First-principles data

Compound & Symmetry & System & Theory & Remark & Principal value of A(⁶⁹Ga) closest to zero [MHz] & ⁶⁹Ga A-tensor eigenvalue of intermediate magnitude [MHz] & ⁶⁹Ga principal hyperfine coupling constant (largest in magnitude) [MHz] \\
\hline
gallium mononitride & - & fluorine interstitial paired with a vacancy on the gallium sublattice, charge -1, spin 1/2, about C1 symmetry, nucleus: Ga with 4 N at 1.94 to 1.95 Å, 4.69 Å from the atom with the most spin & HSE & rough, as it's sensitive to the k-mesh; the isotropic part lacks core polarization & 7.83 & 7.93 & 14.1 \\
monoclinic indium gallium zinc oxide & P2/m, No. 10 & nitrogen substituting for oxygen paired with lithium substituting for zinc, Ga and Zn ordered in rows, charge -1, spin 1/2, on the O site with 2 Ga and 2 Zn at a mean 2.03 Å, about Cs symmetry, nucleus: Ga with 4 O at 1.88 to 2.09 Å and 1 N at 1.90 Å, 1.9 Å from the atom with the most spin, mean of 2 alike & HSE & the isotropic part lacks core polarization & -130 & -133 & -136 \\